Task: estimate the DFT (r2SCAN) result for L12 Cu3Ag (space group Pm-3m).
Answer: root-mean-square Fermi velocity 11.42 10⁵ m/s, plasma frequency along a 8.52 eV, plasma frequency along b 8.52 eV and plasma frequency along c 8.52 eV

Q: What does r2SCAN+U give for KZrVF7 (space group #52)?
A: The shear modulus is 27 GPa and the Young's modulus is 65 GPa.

Q: What does DFT (r2SCAN) give for the (2-1-12) surface of LaIr2O6 (space group P-31m)?
A: The surface energy is 1.21 J/m2.

Task: estimate the DFT (r2SCAN) result for Zr4AsTe5 (space group #12).
Answer: density 6.45 g/cm³, energy above competing phases 27 meV/atom, cohesive energy 4.80 eV/atom and states at Fermi level 0.36 per eV per atom